DFT results

Q: What does GAM give for orthorhombic Hf1 Zr2(001) surface in #63 (film thickness 10.1 Å)?
A: The density of states within about 0.2 eV of the Fermi level is 1.496 states/eV per atom.